When Gd5O4(SeO3)2Br3 in C2/m is calculated with r2SCAN, the bulk over shear modulus is 1.97, the longitudinal sound speed is 3.86 km/s, the transverse sound speed is 2.13 km/s, the mean sound speed is 2.37 km/s, the Debye temperature is 273 K and the minimum lattice thermal conductivity is 0.67 W/(m K).

We ran r2SCAN on Pt<sub>7</sub>Ga<sub>3</sub> in C2/m, #12 and found that its states at the Fermi level per eV per atom of its element (Pt 5d) is 0.35, its states at the Fermi level per eV per atom of its element (Ga 4s) is 0.051 and its states at the Fermi level per eV per atom of its element (Ga 4p) is 0.15.